| Formula | Space group | Method | Computed least direct gap [eV] |
|---|---|---|---|
| monoclinic Br4FeH | Cc | r2SCAN+U+rVV10 | 1.99 |